Simulation summary

[transition-state theory on PBEsol] isolated Cu adatom on Rh(111) under 1.5% biaxial compressive strain (remark: not checked against measurements; only a scale, as the barrier is under 3 kT): single-path hopping rate in the most favorable direction at 250 °C = 1.5e+11 s⁻¹, single-path hopping rate in the most favorable direction at 400 °C = 2.7e+11 s⁻¹
[transition-state theory on PBEsol with r2SCAN+rVV10's prefactor] a single Ir adatom on Cu(110) under 3% of biaxial tension (remark: not checked against measurements; the adatom is metastable, as it's lower once it enters or rearranges the surface): single-path hopping rate in the most favorable direction at 25 °C = 2500 s⁻¹, single-path hopping rate in the most favorable direction at 100 °C = 150000 s⁻¹, single-path hopping rate in the most favorable direction at 250 °C = 1.7e+07 s⁻¹, single-path hopping rate in the most favorable direction at 400 °C = 2.3e+08 s⁻¹